Calculated properties

DFT-LDA gives Gd-doped layered hexagonal Ga₀.₇₅Sc₀.₂₅N (16.7% of cation sites, layers held flat) (zero pressure, one Ga₂₈Sc₁₂Gd₈N₄₈ SQS) (remark: not checked against measurements) an a lattice parameter of 3.507 Å and a c of 4.614 Å.
CCSD(T)//ωB97X-D3(BJ) gives the gas-phase dissociative electron attachment e⁻ + SiH2(NMe2) → SiH2 + NMe2⁻ (remark: not checked against measurements) a reaction threshold energy from thermochemistry at 0 K of 2.46 eV.
LAK + Landauer transport predicts that Zn substituting for Al at the Σ3 (112)[1-10] symmetric tilt grain boundary in CsCl-type RuAl (2.29 solute atoms per nm²) (remark: the same calculation in r2SCAN missed its lab check on pure metals' clean boundaries; may not be converged) has a solute-induced increase in specific grain boundary resistance of 0.046 fΩ m², a resistance–area product (RA) of 0.743 fΩ m², a R̄ of 50.4 % and a G/A (Landauer) of 0.6775 ×10¹⁵ S/m².
r²SCAN-D4/SMD//B3LYP-D4 with no outer waters and a literature proton hydration energy gives the acid dissociation equilibrium [Ga(NH₃)₃(H₂O)₃]³⁺ ⇌ [Ga(NH₃)₃(OH)(H₂O)₂]²⁺ + H⁺ in water (remark: the same calculation in ωB97M-V/SMD missed its lab check; the method's mean absolute error on like measurements is 4.0 log units) an acid dissociation constant (pKa) at 25 °C of -0.7.
r²SCAN+rVV10 predicts that Si(110), with one H on each top Si atom, after adsorbing 0.8 HCl per nm² (1.25 nm² cell) (remark: a rebuilt layer, which a real surface needn't reach; this method missed its lab check on level shifts) has an E_HOMO of the slab's top half (vs. vacuum level) of -5.05 eV and a LUMO level of the upper half of the slab relative to vacuum of -3.79 eV.
ωB97M-V//PBE0-D3(BJ) predicts that the gas-phase reaction BiH2 → BiH + H (remark: not checked against measurements; spin-orbit coupling is treated only roughly) has an enthalpy of bond dissociation at 298 K of 205.5 kJ/mol, a reaction free energy at 298 K and 1 bar of 180 kJ/mol, a reaction free energy at 500 K and 1 bar of 161 kJ/mol and a reaction free energy at 700 K and 1 bar of 143 kJ/mol.
RPBE predicts that a Si dangling bond (backed by two Si and one Ge, a centre of the Pb family) near the interface of SiO₂ on Si₀.₇₅Ge₀.₂₅(001) with the in-plane lattice parameter of the Si₀.₇₅Ge₀.₂₅ fixed to that of Si (0.9 Å into the Si0.75Ge0.25 from interface 1, total charge 0, reaction: Si• + H2 → Si-H + H) (remark: one path at one site in one model; the released atom ends up bonded, not free; the same calculation in HSE06 missed its lab check) has an ETS − EIS of 1.28 eV.
r²SCAN with HSE06 band edges predicts that H on O's site in wurtzite BeO [P63mc] (remark: the carriers may be the host's own; the host's gap may be too narrow; this method missed its lab check) has a (+1/-1) CTL above the VBM of 7.22 eV and a (+1/-1) CTL below the CBM of 2.35 eV.